{"compound": "SnGe2Si13", "space_group": "P-42m", "system": "P substituting for Ge (site 1 of 2), 1 in 4", "method": "LDA", "calculated max. energy gap near EF [eV]": 0.234, "calculated E_gap (HOMO-LUMO) [eV]": 0.000}
{"compound": "monoclinic Ir2Sn3 (0 1 0)", "space_group": "C2/c", "system": "9.0 Å thin film", "method": "LDA", "work function Φ [eV]": 4.33}
{"compound": "CuB2C8N8", "system": "neutral C vacancy (site 1 of 3) in a sheet, 19-atom cell, from the pure elements", "method": "r²SCAN+D4", "E_f [eV]": 2.16}
{"compound": "orthorhombic ordered Hf0.5Ti0.5Si2", "space_group": "F222", "method": "r²SCAN", "unit-cell parameter a [Å]": 4.911, "b [Å]": 8.423, "unit cell dimension c [Å]": 8.727}